Computed values

We ran r²SCAN molecular dynamics on one impact of a neutral 5 eV Cl atom on Si(100)-(2×1) surface with all dimers doubly occupied by Cl (one per dimer atom) (θ_i = 0°, b = 1.91 Å from Si at −1.2 Å and 0.14 Å from Si at −2.5 Å relative to the top, T_slab = 0 K, depth positive below the host's top atom and negative above) (remark: one trajectory, not a mean) and found that its instantaneous projectile kinetic energy (t = 75.3 fs) is 5.19 eV, its instantaneous projectile kinetic energy (t = 87.1 fs) is 4.79 eV, its instantaneous projectile kinetic energy (t = 101.7 fs) is 1.62 eV, its instantaneous projectile kinetic energy (t = 104.7 fs) is 1.09 eV, its instantaneous projectile kinetic energy (t = 182.7 fs) is 0.39 eV and its instantaneous projectile kinetic energy (t = 224.7 fs) is 0.10 eV.
We ran r²SCAN molecular dynamics on one impact of a neutral 25 eV Ar atom on hydroxylated monoclinic HfO₂(1̄11) with 2.3 singly coordinated and 2.3 bridging OH per nm², after OH-for-Cl exchange at 3.1 per nm² (normal incidence, aimed 0.1 Å from the highest Hf atom, on a line passing 1.87 Å from O at the top and 0.10 Å from Hf 1.0 Å below the top, slab at 0 K, depth measured below the host's highest atom, negative above it) (remark: the total energy wasn't well conserved; one trajectory, not a mean) and found that its instantaneous projectile kinetic energy (t = 1.2 fs) is 25.02 eV, its instantaneous projectile kinetic energy (t = 7.1 fs) is 24.99 eV, its instantaneous projectile kinetic energy (t = 13 fs) is 24.73 eV, its instantaneous projectile kinetic energy (t = 18.9 fs) is 23.87 eV, its instantaneous projectile kinetic energy (t = 25 fs) is 20.33 eV and its instantaneous projectile kinetic energy (t = 32.8 fs) is 1.29 eV.
When one impact of a neutral 5 eV H atom on bare MgO(100) (incident along the normal, aimed at a point 0.1 Å from the highest Mg atom, on a line that passes 0.10 Å from Mg at the top and 0.09 Å from O 2.1 Å below the top, slab at 0 K, depths below the host's highest atom, negative above it) is calculated with r²SCAN molecular dynamics (remark: one trajectory, not a mean), the instantaneous projectile kinetic energy (t = 0.3 fs) is 5.04 eV, the instantaneous projectile kinetic energy (t = 2.3 fs) is 5.10 eV, the instantaneous projectile kinetic energy (t = 4.3 fs) is 5.12 eV, the instantaneous projectile kinetic energy (t = 6.4 fs) is 4.13 eV, the instantaneous projectile kinetic energy (t = 8.7 fs) is 0.09 eV and the instantaneous projectile kinetic energy (t = 10.3 fs) is 2.81 eV.
We ran r²SCAN molecular dynamics on one impact of a neutral 25 eV Ar atom on alpha-cristobalite SiO₂ (101) (fluorine coverage: 4.9 atoms/nm²) (normal incidence, impact parameters 0.67 Å to F (0.9 Å above the surface) and 1.21 Å to Si (0.6 Å below), slab at 0 K, depth measured from the topmost host atom, positive inward) (remark: one trajectory, not a mean) and found that its instantaneous projectile kinetic energy (t = 54.7 fs) is 3.87 eV, its instantaneous projectile kinetic energy (t = 102.6 fs) is 1.62 eV, its instantaneous projectile kinetic energy (t = 122.7 fs) is 2.25 eV, its instantaneous projectile kinetic energy (t = 141.4 fs) is 2.69 eV and its instantaneous projectile kinetic energy (t = 177.4 fs) is 2.78 eV.